Computed values

TaMnTe2 (P21/c)
functional: rVV10
mean spacing of the layers: 7.554 Å

monoclinic RhBiBr6 (C2)
functional: HSE06+D3
mean spacing of the layers: 6.368 Å

monoclinic GeSbSe (C2/m)
functional: HSE06+D3
mean spacing of the layers: 5.840 Å

monoclinic B2S2O9 (C2)
functional: HSE06+D3
mean spacing of the layers: 8.638 Å

Ga4TeSeS2 (Pm)
functional: HSE06+D3
mean spacing of the layers: 8.290 Å

monoclinic uranyl metaborate (UB2O6) (C2)
functional: r2SCAN+D3(BJ)
mean spacing of the layers: 4.354 Å

monoclinic ordered TiSnS0.5Se3.5 (Cm)
functional: r2SCAN+D3(BJ)
mean spacing of the layers: 5.989 Å

monoclinic Pt3VS3Se5 (Cm)
functional: r2SCAN+D3(BJ)
mean spacing of the layers: 5.450 Å

monoclinic MnCaCl6 (C2)
functional: r2SCAN+rVV10
mean spacing of the layers: 5.654 Å

monoclinic BiCaBS4 (C2/m)
functional: HSE06+D3
mean spacing of the layers: 8.226 Å

monoclinic SbS2 (C2/m)
functional: HSE06+D3
mean spacing of the layers: 4.937 Å

monoclinic ordered GaSe0.75S0.25 (C2/m)
functional: r2SCAN+D3(BJ)
mean spacing of the layers: 8.000 Å